Simulation summary

With r2SCAN+U and HSE06, we obtain for LiNbO3-type FeScO3 a highest polar longitudinal optical phonon frequency of 713 1/cm.